## Pd5PtGeSi2 [Amm2, No. 38]
r2SCAN meta-GGA results
enthalpy of formation: -0.6 eV atom⁻¹

## delta-TaNO, (1 1 0) facet, 9.7 Å film
DFT (PBEsol) results
EA: 4.3 eV

## A15 PdV3 [Pm-3n, No. 223], Nb(V), 1 in 24
HSE06 hybrid DFT results
electronic density of states near the Fermi level (within about 0.4 eV): 0.873 states/eV per atom

## Sb2Te5 [C2/m, No. 12], 2D sheet, 2 layers
r²SCAN+D3(BJ) results
EA: 4.3 eV

## strontium orthostannate (Sr2SnO4) [P42/ncm, No. 138], S(O) (site 1 of 3), 1 in 16
MACE-MPA-0 (machine-learned potential) results
energy of substitution: 3.8 eV

## tellurium (Te) [P3121, No. 152], In(Te), 1 in 27
r2SCAN meta-GGA results
lattice parameter a: 4.574 Å
c lattice constant: 5.801 Å
average nearest-neighbor distance at the 2-coordinate dopant site: 2.947 Å
relative variation of the volume per atom: -3.741 %

## SnMgPAs [I212121, No. 24], Ca(Mg), 1 in 10
DFT-LDA results
remark: doubtful: it includes the strain energy of another functional's geometry
energy of substitution: -0.4 eV

## NaKTeBr6 [P312, No. 149], (11-20) facet, 7.3 Å film
r²SCAN+rVV10 results
ionization energy: 6.7 eV